Simulation summary

| Compound | Symmetry | System | Theory | Remark | Mean electron mass [electron masses] |
|---|---|---|---|---|---|
| SnNaBr₃ | No. 36 | sheet, 2 layers | HISS | - | 0.39 |
| Te₂BiAsCl₂ | No. 8 | - | rVV10 | - | 0.24 |
| SnGe₄C₂Si | No. 82 | - | DFT-r2SCAN | - | 0.14 |
| Ga₂SeSTe | No. 9 | - | WC | - | 0.35 |
| InAgMgSeS₂ | No. 8 | - | DFT-PBEsol | - | 0.12 |
| CuLi₄NBr₂ | No. 71 | - | HISS+SOC | - | 0.46 |
| SnGeS₂Se₂ | No. 1 | - | r2SCAN+D3(BJ) | doubtful | 0.39 |
| Al₂GaIn₃As₅P | No. 8 | - | DFT-PBEsol | - | 0.04 |
| Hf₄S₇Se | No. 8 | - | HSE06+D3(BJ) | doubtful | 0.58 |
| Zn₂CdMgTe₄ | No. 160 | - | BEEF-vdW | - | 0.09 |
| hexagonal La₂O₃ | - | - | DFT-r2SCAN | - | 1.34 |
| MoWS₂Te₂ | No. 6 | - | r2SCAN+rVV10 | doubtful | 0.85 |
| BiSb₃W₂O₁₂ | No. 8 | - | DFT-r2SCAN | - | 1.04 |
| In2S3 | Pbam | sheet, 1 layer | r2SCAN+D3(BJ)-ATM | doubtful | 0.61 |
| MgCd2Zn3S6 | P31m | - | DFT-PBEsol | - | 0.17 |
| TaNa₂CsS₄ | No. 121 | - | r2SCAN+SOC | - | 1.09 |